First-principles data

1. S_Si substitutional defect at the (011) twin boundary in MnP-type NiSi, solute on the Si site 0.9 Å away from the interface plane, boundary area of 0.66 nm² per solute atom: DFT (r2SCAN) (remark: not checked against measurements) segregation energy from substitutional solution in the NiSi bulk (negative when the solute is bound) -0.11 eV